Computed values

| crystal | symmetry | theory | result |
|---|---|---|---|
| monoclinic CdHgZn2Te3Se | Cm, no. 8 | HSE06 | Se–neighbour distance averaged over the 4 closest atoms 2.617 Å; Te–neighbour distance averaged over the 4 closest atoms 2.741 Å |
| tetragonal CsCdBi | P4/nmm, no. 129 | PBEsol | compression modulus 16 GPa |